Formula, Space group, System, Functional, Remark, Result
Mn3Fe3Ge2 (manganese iron germanide), "R-3m, no. 166", -, PBE, doubtful, unit-cell edge length a 4.059 angstrom; c-axis length 19.87 angstrom; density ρ 8.391 g cm⁻³; average nearest-neighbor distance 2.468 angstrom
Zr2CN, "R-3m, no. 166", "+1.5% biaxial strain in the (0001) plane, other dimensions held", PW91, -, "near-Fermi-level density of states (DOS, window half-width ≈ 0.2 eV) 0.263 states/eV per atom; average band velocity magnitude at E_F 7.913 10⁵ m/s"